Simulation summary

Crystal & Space group & Case & Functional & Remark & Result \\
\hline
SiMe3(NEt2) adsorbed on amorphous SiO2 with 4.1 OH per nm² & - & coverage 0.69 per nm², reacted: SiC7H20N (with H from the surface, unbound) & RPBE-D3//r²SCAN+rVV10 & the same calculation in r2SCAN+rVV10 missed its lab check; one small patch, and a learned potential made the glass; the surface is metastable, as it has a lower form; other products may be lower & reactive adsorption energy from the gas (negative if exothermic) -1.16 eV \\
non-crystalline In-Zn oxide of metal composition In:Zn = 2:1 & - & In atom (neighbours O at 2.01, 2.10, 2.11 and 2.15 Å; nearest metal In at 3.33 Å; 2.13 Å from the defect) at an O vacancy (charge +2; the missing O was bonded to 3 In; nearest metals In at 2.1 Å, In at 2.6 Å, In at 3.4 Å, In at 3.5 Å and In at 3.5 Å) & HSE06 on r²SCAN geometries & such values missed their lab check, which had only other elements; a learned potential made the glass & quadrupole coupling C_Q of ¹¹⁵In 367 MHz; field-gradient asymmetry η 0.34 \\
TMA on the clean Cu(110) surface & - & coverage 0.93 per nm², intact & vdW-DF2 & the same calculation in r2SCAN+rVV10 missed its lab check & adsorption energy (against half a free Al2Me6 molecule) -0.26 eV \\
GaN & - & silicon–vacancy defect pair (Si$_{Ga}$–V$_{Ga}$), charge +1, spin 3/2, about C1 symmetry, nucleus: Ga with 4 N at 1.92 to 1.98 Å, 4.75 Å from the atom with the most spin & PBEsol on HSE06 geometries & a state with opposed spins is lower; the ground state is unsure & quadrupole coupling eQVzz/h of ⁶⁹Ga -15.6 MHz; net spin on the atom (in its Voronoi cell) -0.003 electrons \\
non-crystalline Ga-Zn oxide of metal composition Ga:Zn = 5:1 & - & O vacancy (charge +1; the missing O was bonded to 3 Ga and 1 Zn; nearest metals Ga at 1.6 Å, Ga at 1.9 Å, Zn at 2.6 Å, Ga at 2.8 Å and Ga at 3.6 Å) & LAK on r²SCAN geometries & not checked against measurements; a learned potential made the glass; this form is never the stable one in HSE06 & standard deviation of the whole ESR pattern from In, Ga and H hyperfine splittings 48.1 mT; standard deviation of the whole ESR pattern from In, Ga and H hyperfine splittings (without the nucleus that adds most) 26.3 mT; participation ratio of the spin (as a share of a cell of about 170 atoms) 0.045 \\
one I atom replacing one Si atom 4.4 Å under the Si-terminated (112) face of MoSi$_{2}$ in its tetragonal form & - & - & RPBE on rescaled rev-vdW-DF2 geometries & the same calculation in rev-vdW-DF2 missed its lab check on pure metals & substitution energy (I taken from gaseous HI minus ½ H2, Si returned to solid Si) 4.38 eV \\
BN & F-43m & interstitial N, charge -1, D2d symmetry & r²SCAN & - & bond length N-N (at the defect) 1.310 Å; net spin moment 0 μB \\
gaseous InH2(NiPr2) & - & name: (diisopropylamido)dihydridoindium & r²SCAN-D4//ωB97X-D3(BJ) & not checked against measurements & vertical ionization energy 7.35 eV; adiabatic ionization energy 6.76 eV; adiabatic electron affinity 0.57 eV; anion vertical detachment energy 1.20 eV \\
H2S adsorbed on bare tetragonal W2N(001), of the β-Mo2N type & - & coverage 0.68 per nm², reacted: split into S (on W) and 2 × H (on W), 2 S-H bonds opened & RPBE & the same calculation in r2SCAN+rVV10 missed its lab check; the product may have another structure in this method; the clean slab may have lower forms; the surface is metastable, as it has a lower form; other products may be lower & reactive adsorption energy from the gas (negative if exothermic) -2.98 eV \\
sublimation 1/2 Ti2(C6H15NSi)2(NMe2)4(s) → TiC10H27N3Si(g) (C6H15NSi has SMILES CC[Si]([N-2])(CC)CC) & - & molecular crystal, space group P21/c, 2 formula units per primitive cell & PBE0-D4//rev-vdW-DF2 & the same calculation in rev-vdW-DF2 missed its lab check on differences between like compounds & static sublimation energy (no vibrations) 287.3 kJ/mol; sublimation enthalpy at 298 K 283.9 kJ/mol \\
In$_{2}$O$_{3}$(111) (bixbyite, Ia-3, fluorinated surface, 3.4 F/nm²) & - & reaction In* + F* + HCOOH(g) → In(HCOO)* + HF(g) at a top In atom (originally bonded to 3 O and 3 F), 1.78 nm² cell & HSE06-D3(BJ)//r²SCAN+rVV10 & not checked against measurements; a state may be metastable & reaction energy of the ligand's uptake -0.11 eV \\
slab model of the tetragonal Hf$_{0.5}$Zr$_{0.5}$O$_{2}$ (101) surface (P42/nmc, free-standing, 8 cation layers) & - & indexed on a 3.6 × 3.6 × 5.2 Å cell, Hf and Zr in alternate planes, with 4 × (O replaced by 2 F) on each face per 45 Å² cell & r²SCAN+rVV10 & not checked against measurements; the film left that phase as it relaxed, and what it became depends on the search & mean bond length in cation layer 1 (counted from the face with the higher vacuum level) 2.091 Å; mean bond length in cation layer 2 (counted from the face with the higher vacuum level) 2.131 Å; mean bond length in cation layer 3 (counted from the face with the higher vacuum level) 2.126 Å; mean bond length in cation layer 4 (counted from the face with the higher vacuum level) 2.124 Å; mean bond length in cation layer 5 (counted from the face with the higher vacuum level) 2.125 Å; mean bond length in cation layer 6 (counted from the face with the higher vacuum level) 2.127 Å \\
thermal ALD of Ni2Si on Ni-terminated δ-Ni2Si(100) (axes b < a < c) from NiCp2, then SiH4, then H2 & - & doses: 10 Pa for 2 s then 100 Pa for 10 s then 100 Pa for 10 s, with 5 s purges & a mean-field microkinetic model on rev-vdW-DF2 (worse than guessing on published processes) & this model missed its lab check; the model has no sink for the precursor's carbon, so any that stays limits growth; saturation is unsure, as dense layers rebuild the surface; self-limited growth, off the film's composition & net Ni growth per cycle (200 °C) 0.72 atoms/nm²; net Si growth per cycle (200 °C) 1.4 atoms/nm²; net Ni growth per cycle (400 °C) 1.6 atoms/nm²; net Si growth per cycle (400 °C) 3.3 atoms/nm² \\
the reaction C2H4* → CH2CH* + H* on Si-terminated C49-TiSi2(021) (axes a < c < b) & - & - & harmonic transition-state theory on rev-vdW-DF2 & this method missed its lab check on barriers & log10 of the forward rate constant in s⁻¹ (200 °C) 5.7; log10 of the forward rate constant in s⁻¹ (300 °C) 6.9; log10 of the forward rate constant in s⁻¹ (400 °C) 7.8; log10 of the backward rate constant in s⁻¹ (300 °C, per site at unit coverages) 5.6; log10 of the reaction probability per collision from the gas (300 °C) -0.3 \\
gaseous AsCl2(SH)⁻ & - & doublet, anion of: dichloro(sulfanyl)arsine & ωB97X-D3(BJ) & - & zero-point energy 0.314 eV; lowest harmonic wavenumber 69 cm-1; highest harmonic wavenumber 2750 cm-1 \\
monoclinic HfO$_{2}$ & - & carbon interstitial (C$_{i}$), charge +2, C1 symmetry, local vibrational mode: the highest of 3 & PBEsol at r²SCAN's lattice & its lab check passed, but had no case like this & harmonic wavenumber 1251 cm-1 \\